Compound, Symmetry, System, Method, Remark, Result
isolated Al atom dissolved in bond-switching-generated amorphous SiO₂ of standard density, -, E_F = E_CBM − E_g/2, DD-PBE0 on r²SCAN geometries, not checked against measurements; the glass is a bond-switching model, equilibrium charge state 1 e
Zn interstitial defect in hydrogenated a-C with 36 at.% H, -, E_F = E_CBM − E_g/2, DD-PBE0 on r²SCAN geometries, not checked against measurements; the glass is a bond-switching model; no lower charge was tried, equilibrium charge state 0.00 e
an extra Cu atom in amorphous In2O3, -, Fermi level at mid-gap, r²SCAN+rVV10 on r²SCAN geometries, not checked against measurements; a learned potential made the glass, equilibrium charge state 2 e
La interstitial in amorphous SiOCN with an H content of 11%, -, E_F = E_CBM − E_g/2, r²SCAN+rVV10 on r²SCAN geometries, not checked against measurements; the glass is a bond-switching model, equilibrium charge state 1 e
interstitially incorporated Sr in amorphous Al₂O₃, -, E_F = E_CBM − E_g/2, r²SCAN, not checked against measurements; a learned potential made the glass, equilibrium charge state 2 e
single Li impurity atom in glassy SiOₓ with x = 1.5, -, E_F = E_CBM − E_g/2, DD-PBE0 on r²SCAN geometries, not checked against measurements; the glass is a bond-switching model, equilibrium charge state 1 e
an extra Na atom in amorphous Zr2Al2O7, -, Fermi level at mid-gap, PBEsol on r²SCAN geometries, not checked against measurements; a learned potential made the glass, equilibrium charge state 1 e
interstitially incorporated Cu in amorphous Ta₃N₅, -, E_F = E_CBM − E_g/2, r²SCAN+rVV10 on r²SCAN geometries, not checked against measurements; a learned potential made the glass, equilibrium charge state 1 e
interstitially incorporated Li in amorphous MgAl₂O₄, -, E_F = E_CBM − E_g/2, PBEsol on r²SCAN geometries, not checked against measurements; a learned potential made the glass, equilibrium charge state 1 e
interstitially incorporated Mo in amorphous Si₂N₂O, -, E_F = E_CBM − E_g/2, r²SCAN+rVV10 on r²SCAN geometries, not checked against measurements; a learned potential made the glass; no lower charge was tried; the guest binds to a flaw of the glass in some cells, equilibrium charge state 0.00 e
interstitially incorporated K in amorphous Al₂SiO₅, -, E_F = E_CBM − E_g/2, PBEsol on r²SCAN geometries, not checked against measurements; a learned potential made the glass, equilibrium charge state 1 e
interstitial Mo in borosilicate glass at 4 B : 15 Si, -, E_F = E_CBM − E_g/2, r²SCAN, not checked against measurements; the glass is a bond-switching model, equilibrium charge state 1 e
an extra In atom in amorphous SiOₓ with x = 1.5, -, Fermi level at mid-gap, HSE06 on r²SCAN geometries, not checked against measurements; the glass is a bond-switching model, equilibrium charge state 1 e
interstitially incorporated Zn in amorphous ZrO₂, -, E_F = E_CBM − E_g/2, DD-PBE0 on r²SCAN geometries, not checked against measurements; a learned potential made the glass, equilibrium charge state 2 e
interstitial Co in borosilicate glass at 4 B : 15 Si, -, E_F = E_CBM − E_g/2, PBEsol on r²SCAN geometries, not checked against measurements; the glass is a bond-switching model, equilibrium charge state 1 e
an extra Be atom in amorphous SiO2, -, Fermi level at mid-gap, r²SCAN+rVV10 on r²SCAN geometries, not checked against measurements; a learned potential made the glass; no lower charge was tried, equilibrium charge state 0.00 e
gallium arsenide (GaAs), F-43m, "Mg_Ga substitutional defect at a 30° Shockley partial with As core, Burgers vector 1/6⟨112⟩, line along ⟨110⟩, glide plane (111), core structure: glide set, with its core atoms paired along the line, one defect per 16.0 Å of line", HSE06 on r²SCAN geometries, not checked against measurements, "lowest-formation-energy charge state in the dislocation core, E_F at midgap -1 e; most stable charge state in the bulk with the Fermi level at mid-gap -1 e"
gallium nitride (GaN), P6₃mc, "Al_Ga at a c-type screw threading dislocation, b = [0001], line direction [0001], lowest-energy core found, one defect every 10.4 Å along the line", HSE06 on r²SCAN geometries, not checked against measurements, "lowest-formation-energy charge state in the dislocation core, E_F at midgap 0.00 e; most stable charge state in the bulk with the Fermi level at mid-gap 0.00 e"
an extra Ni atom in amorphous CaMgSi2O6, -, Fermi level at mid-gap, r²SCAN+rVV10 on r²SCAN geometries, not checked against measurements; a learned potential made the glass, equilibrium charge state 1 e
an extra Na atom in amorphous SiOₓ with x = 1.5, -, Fermi level at mid-gap, r²SCAN+rVV10 on r²SCAN geometries, not checked against measurements; the glass is a bond-switching model, equilibrium charge state 1 e
single extra Cu atom in B- and P-containing silicate glass (BPSG) with 3 B and 2 P per 14 Si, -, E_F = E_CBM − E_g/2, DD-PBE0 on r²SCAN geometries, not checked against measurements; the glass is a bond-switching model, equilibrium charge state 1 e
interstitially incorporated La in amorphous InGaZnO₄, -, E_F = E_CBM − E_g/2, PBEsol on r²SCAN geometries, not checked against measurements; a learned potential made the glass, equilibrium charge state 3 e
single extra Al atom in B- and P-containing silicate glass (BPSG) with 3 B and 2 P per 14 Si, -, E_F = E_CBM − E_g/2, DD-PBE0 on r²SCAN geometries, not checked against measurements; the glass is a bond-switching model, equilibrium charge state 1 e
"Tl_i in CDO (SiCOH), CH3/Si = 2/3", -, E_F = E_CBM − E_g/2, r²SCAN, not checked against measurements; the glass is a bond-switching model, equilibrium charge state 1 e